First-principles data

| compound | space group | system | method | remark | result |
|---|---|---|---|---|---|
| InGa4Bi(11-20) | P6/mmm, #191 | 9.5 Å slab | vdW-DF3-opt2 | doubtful: it includes the strain energy of another functional's geometry | surface energy 0.5 J/m2 |
| Ti4NiCu | P4/mmm, #123 | - | MACE-MPA-0 (machine-learned potential) | - | shear modulus (Hill average) 53.36 GPa; Young's modulus (Hill average) 142.8 GPa; elastic constant C11 208.7 GPa; elastic constant C12 95.73 GPa; elastic constant C13 132.1 GPa; elastic constant C33 187.9 GPa |
| InAsS | P21/m | P substituting for As, 1 in 8 | PBEsol | - | lattice constant a 3.938 Å; lattice constant b 3.818 Å; lattice constant c 8.408 Å; mean distance from the doped site to its 3 nearest neighbours 2.484 Å; change in volume per atom -0.782 % |
| Y4AgAl3(110) | P4/mmm, #123 | 12.6 Å slab | r2SCAN | - | surface energy 1.1 J/m2 |
| tetragonal antiperovskite Li2HOCl | - | v_H (q = 0) center, 40-atom simulation cell | r²SCAN+SOC | - | theoretical widest gap near the Fermi level 4.052 eV; theoretical gap between filled and empty levels 2.018 eV |
| FeCo4(110) | I4/m, #87 | 8.8 Å slab | r2SCAN | - | work function 4.2 eV |
| IrNiCu4 | P4/mmm, #123 | - | HSE06 | - | density of states within about 0.2 eV of the Fermi level 0.518 states/eV per atom |
| TaWMoP3 | R3 | Ti substituting for Ta, 1 in 4 | r²SCAN+SOC | - | substitution energy -0.7 eV |
| Cr2Mn3Al | P4/mmm, #123 | - | MACE-MPA-0 (machine-learned potential) | - | volume 12 Å³/atom |
| CrIr(110) | P4/mmm, #123 | 9.3 Å slab | PBEsol | doubtful: the cells may be in different spin or electronic states, so their differences needn't come from the stated change | density of states within about 0.2 eV of the Fermi level 1.226 states/eV per atom |
| Ta2VO6 | P4_2/mnm, #136 | C_O center (site 1 of 2), 1 of 24 replaced | r2SCAN | not the ground state | net spin moment of the cell 10 μB; largest spin moment on one atom 2.099 μB |
| CdGeTeO6 | P312, #149 | Te_i (q = 0) center, 27-atom simulation cell | HSE06 | - | theoretical widest gap near the Fermi level 2.975 eV; theoretical gap between filled and empty levels 2.975 eV |